r2SCAN shifted to the HSE06 gap run on double perovskite Sr₂YBiO₆ finished: onset of direct absorption at 1 per μm = 4.19 eV, computed onset above band gap = 0.37 eV, onset of direct absorption at 10 per μm = 4.44 eV, direct absorption at 589 nm = 0.00 per μm, efficiency of an ideal solar cell 0.5 μm thick by direct absorption = 0.0 %
r2SCAN meta-GGA run on Ca₃Ag₂Si₄ in C2/m finished: mean Bader charge (Ca) = 1.42 e, mean Bader charge (Ag) = -0.82 e, mean Bader charge (Si) = -0.66 e
r2SCAN+SOC run on C₄H₉Li₂MoNO₉ in C2/m finished: valence spin splitting = 0.00 meV, valence spin splitting coefficient α = 0.00 eV Å, conduction spin splitting = 0.00 meV, conduction spin splitting coefficient α = 0.00 eV Å
r2SCAN shifted to the HSE06 gap run on Mg₂ZnS₃ in Cc finished: onset of direct absorption at 1 per μm = 4.13 eV, computed onset above band gap = 0.03 eV, onset of direct absorption at 10 per μm = 5.05 eV, direct absorption at 589 nm = 0.00 per μm, efficiency of an ideal solar cell 0.5 μm thick by direct absorption = 0.0 %
r2SCAN meta-GGA run on VCrB₄ in Immm finished: mean interband ε2 from 800 to 2500 nm = 42
r2SCAN meta-GGA run on SrRhPdSb₂ in P4/nmm finished: hydrostatic bulk modulus = 89.6 GPa
r2SCAN meta-GGA run on LaFeNiSi2 in I-4m2 finished: field gradient Vzz (La) = -5.21 ×10²¹ V/m², field gradient's asymmetry (La) = 0.18, quadrupole coupling size (La) = 26.0 MHz, highest NQR line (La) = 5.55 MHz, field gradient Vzz (Fe) = 1.20 ×10²¹ V/m², field gradient's asymmetry (Fe) = 0.12
r2SCAN meta-GGA run on Rb3ZnB5O10 in P21/c finished: field gradient Vzz (Zn) = 2.61 ×10²¹ V/m², field gradient's asymmetry (Zn) = 1, quadrupole coupling size (Zn) = 7.71 MHz, highest NQR line (Zn) = 2.04 MHz
GW (G₀W₀@r2SCAN) run on Sr₃Lu₂O₆ in I4/mmm finished: computed band gap = 4.80 eV
r2SCAN+rVV10 run on Cs₁₀Po₄Se in I4/m finished: volume = 58.6 Å³/atom
r2SCAN meta-GGA run on YTi₄Ir₅ in P4/mmm finished: colour CIELAB (L*) = 75, colour CIELAB (a*) = 2, colour CIELAB (b*) = -2, colour CIELAB (C*) = 3
r2SCAN meta-GGA run on CaRhPdGa₂ in I4̄m2 finished: unscreened plasma energy of free electrons = 4.83 eV, least unscreened plasma energy over polarisations = 4.38 eV, lowest plasmon = 13.01 eV, plasmonic quality −ε1/ε2 at 633 nm = 0.30, sunlight absorbed by an opaque piece = 38 %, daylight through a 10 nm film = 28 %